First-principles data

tetragonal VLaS4 (space group I4_1/a) by PET-OMAD-S (machine-learned potential) => bulk elastic modulus 53 GPa
Re2Co2Pd2GaAl (space group P-4m2) by r2SCAN+rVV10 => near-Fermi-level density of states (DOS, window half-width ≈ 0.2 eV) 0.537 states/eV per atom, spin polarization around the Fermi energy -5.89 %, highest spin magnetic moment among all atomic sites 1.532 μ_B
Nb2RuPt3Si4 (space group P-4m2), at 15 GPa by PBEsol+DMFT => largest screened d-shell local moment in the paramagnetic phase 0.271 μ_B, instantaneous d-shell moment (maximum over sites) 1.752 μ_B, quasiparticle mass renormalization 1.197
SrTiF6 (space group R-3m) by vdW-DF2 => enthalpy of formation -3.93 eV per atom
orthorhombic AlCuAg (space group Imma) by DFT (LDA) => near-Fermi-level density of states (DOS, window half-width ≈ 0.2 eV) 0.204 states/eV per atom
Mg4IrAuIn2 (space group P-6m2) by DFT (r2SCAN) => near-Fermi-level density of states (DOS, window half-width ≈ 0.2 eV) 0.344 states/eV per atom
rhombohedral SnGeSeTe (space group R3m) by DFT-PBEsol => harmonic average of the effective mass of holes over crystal directions 0.184 mₑ
rhombohedral Al7P4Sb3 (space group R3m) by DFT-PBEsol => enthalpy of formation -0.29 eV per atom
monoclinic Sn6Ru5Co (space group C2/m) by hybrid DFT (HSE06) => calculated band gap Eg 0.00 eV
orthorhombic Hf2CaBaO6 (space group Pmm2) by DFT (r2SCAN) => volume per atom 14.1 A^3/atom
tetragonal La2SrS2F4 (space group I4/mmm) by DFT-PBEsol => bulk elastic modulus 93 GPa
tetragonal Fe2ThSi2 (space group I4/mmm), uniaxial strain ε = -2.4% along [100] by DFT-PBEsol => near-Fermi-level density of states (DOS, window half-width ≈ 0.2 eV) 0.649 states/eV per atom, strain energy per atom 5.126 meV per atom, longitudinal stress in uniaxial tension (+) or compression (−) -4.488 GPa
ZrNb2Pt (space group Ama2) by DFT (r2SCAN) => unit cell dimension a 5.244 angstrom, unit-cell parameter b 7.453 angstrom, unit-cell edge length c 7.423 angstrom, theoretical density 10.81 g/cc, ⟨dNN⟩ 2.691 angstrom, shortest Zr–X distance (X in the first shell) 2.609 angstrom
CsBrF6 (space group R-3m) by DFT (LDA) => Hill-averaged shear modulus GH 9.20 GPa, VRH Young's modulus 24.85 GPa, C11 46.65 GPa, C12 21.23 GPa, C13 19.97 GPa
tetragonal FeSc2Mg (space group P4/mmm), biaxially strained by +2% in the (001) plane, cell otherwise fixed by TM => near-Fermi-level density of states (DOS, window half-width ≈ 0.2 eV) 0.419 states/eV per atom, strain energy per atom 8.225 meV per atom, mean in-plane normal stress in the tension-positive convention 3.748 GPa
HfZrO4 (space group I41/a), -1% biaxial strain in the (001) plane by HSE06@PBE => calculated band gap Eg 6.33 eV
rhombohedral Au3Sr (space group R-3m) by PET-OMat-S (machine-learned potential) => C44 14.86 GPa, ν_VRH 0.371, polycrystalline longitudinal elastic wave velocity vl 2.595 km/s, vt (polycrystal) 1.176 km/s, Debye temperature from elastic constants 135.5 K
rhombohedral BiLuC3N6 (space group R3), under biaxial strain of -1% in the (0001) plane by hybrid DFT (HSE06) (remark: doubtful) => harmonic average of the effective mass of holes over crystal directions 2.375 mₑ
rhombohedral ZnCo3Ca2 (space group R-3m), constrained to the Ca2Rh3Zn lattice by MS0 => magnetic moment per atom 0.76 μ_B/atom
KVHFBr2 (space group Pmmm), on the lattice of KVHFCl2 by hybrid DFT (HSE06) => highest spin magnetic moment among all atomic sites 1.896 μ_B
V3CoNi3Si5 (space group R3m) by MACE-MPA-0 (machine-learned potential) => C44 49.84 GPa, ν_VRH 0.345, polycrystalline longitudinal elastic wave velocity vl 6.123 km/s, vt (polycrystal) 2.980 km/s, Debye temperature from elastic constants 418.4 K
trigonal CuNiIr4 (space group P3m1) by SCAN => near-Fermi-level density of states (DOS, window half-width ≈ 0.2 eV) 1.136 states/eV per atom
orthorhombic Cu3IrTa4 (space group Pmmm), uniaxial strain ε = +1.5% along [010] by SG4 => volume per atom 14.9 A^3/atom
tetragonal AlVCu (space group I4mm) by MACE-MPA-0 (machine-learned potential) => frequency of the lowest Γ-point optical mode (negative values denote imaginary frequencies) 158.4 1/cm
Sc3Ti2N4 (space group R-3m), on the lattice of Sc3Zr2N4 by DFT (r2SCAN) => ⟨dNN⟩ 2.225 angstrom, mean distance d_avg of the 6 nearest atoms from the Ti site 2.224 angstrom
MgCdTe2 (space group P-4m2) by DFT (LDA) => harmonic average of the effective mass of holes over crystal directions 0.274 mₑ, Hill-averaged shear modulus GH 13.37 GPa, VRH Young's modulus 36.29 GPa, C11 64.12 GPa, C12 26.62 GPa
orthorhombic USb2 (space group Pnma) by MACE-MPA-0 (machine-learned potential) => frequency of the lowest Γ-point optical mode (negative values denote imaginary frequencies) 43.26 1/cm
tetragonal MnNi3Y2Ge4 (space group P-4m2), under biaxial strain of -0.8% in the (001) plane by MACE-MPA-0 (machine-learned potential) => strain energy per atom 0.797 meV per atom, mean in-plane normal stress in the tension-positive convention -0.975 GPa
orthorhombic NiSrGe2 (space group Cmcm), under biaxial strain of -1.2% in the (010) plane by DFT-PBEsol => near-Fermi-level density of states (DOS, window half-width ≈ 0.2 eV) 0.497 states/eV per atom, strain energy per atom 1.985 meV per atom, mean in-plane normal stress in the tension-positive convention -1.379 GPa
trigonal Zn3MgS3Te (space group P3m1), sheared by +2.25% between the [0001] and [1-100] axes by DFT (LDA) => electron effective mass 0.15 mₑ
AuCu8 (space group I4/mmm) by hybrid DFT (HSE06) => volume per atom 12.6 A^3/atom
monoclinic SnSc4AsTe2 (space group P2/m) by PET-OMat-S (machine-learned potential) (remark: without LO-TO splitting) => highest optical phonon frequency at Γ 228 1/cm